La3ScO6 (P3m1) by SevenNet-0 (machine-learned potential) -> wavenumber of the lowest-lying optical phonon at the Brillouin zone centre (negative if imaginary) -36.03 cm⁻¹
chromium vanadate (P-421m), -2.4% biaxial strain in the (100) plane by GGA-PBE -> net spin moment 0.5 μ_B/atom
Bi3InS3Se3 (R3m), +2% biaxial strain in the (001) plane, other dimensions held by DFT-LDA -> hole effective mass (harmonic mean over directions) 0.844 m0
SrEu3O4 (Pm-3m) by LDA+U -> calculated bandgap 0.0 eV